Computed values

compound & case & functional & remark & surface stress component parallel to the 5.06 Å lattice vector (positive = tensile) [N/m] & in-plane surface stress normal to the 5.06 Å lattice vector (positive = tensile) [N/m] & magnitude of the surface stress fxy (x along the 5.06 Å cell edge) [N/m] \\
\hline
free-standing (110) slab of tetragonal (P42/nmc) Hf0.5Zr0.5O2 with 6 cation layers & indexing cell: 3.6 × 3.6 × 5.2 Å, cation order: alternating Hf/Zr planes, HCl coverage: 1 per 26 Å² cell on each face & r2SCAN+rVV10 & not checked against measurements; it may have no barrier to the lower form; only metastable & -3.63 & -2.60 & 0.01 \\